orthorhombic GaAlAsSb (space group Pmm2, orthorhombic), neutral vacancy on the gallium sublattice (site 1 of 3), 24-atom cell, from the pure elements by r2SCAN => formation energy 0.46 eV
cubic Cr2GaSe4 (space group Fd-3m, cubic), neutral vacancy on the gallium sublattice, 28-atom cell by PBEsol => density of states within about 0.4 eV of the Fermi level 0.211 states/eV per atom, spin polarisation near the Fermi level 35.96 %, net spin moment of the cell 24.15 μB, largest spin moment on one atom 2.914 μB
hexagonal Hf3Zr3In (space group P6_3/m, hexagonal), neutral boron interstitial, 28-atom cell by r2SCAN+SOC => density of states within about 0.4 eV of the Fermi level 0.863 states/eV per atom
orthorhombic Sr2HfTe4 (space group Pbam, orthorhombic), (010) surface plane, 13.1 Å film by MVS => calculated smallest direct gap 1.396 eV
Ag2Zn3Ga2 (space group C2/m), (001) surface, 13.0 Å film by AM05 => density of states within about 0.2 eV of the Fermi level 0.256 states/eV per atom
tetragonal Ag2CuPTe4 (space group I-4, tetragonal) by r2SCAN => lattice constant a 6.309 Å, lattice constant c 11.55 Å
tetragonal CaPt4Si2 (space group P4_2/mnm, tetragonal) by r2SCAN => lattice constant a 7.800 Å, lattice constant c 3.780 Å
tetragonal CoAl2 (space group P4/mmm, tetragonal), neutral aluminum self-interstitial, 24-atom cell by r2SCAN+rVV10 => density of states within about 0.4 eV of the Fermi level 0.460 states/eV per atom
monoclinic HfZr2TiS8 (space group Cm, monoclinic), neutral vacancy on the sulfur sublattice (site 6 of 8), 24-atom cell, from the pure elements by rVV10 => formation energy 3.83 eV
trigonal InGaAlAs3 (space group P3m1, trigonal) by SCAN => hole mass (harmonic mean over directions) 0.104 m_e
tetragonal sodium tetrahydroborate (NaBH4) (space group P4_2/nmc, tetragonal), (110) surface plane, 9.0 Å film by r2SCAN => surface energy 0.13 J/m2
Nb2CuAl3 (space group P63/mmc) by PBEsol => bulk modulus 161 GPa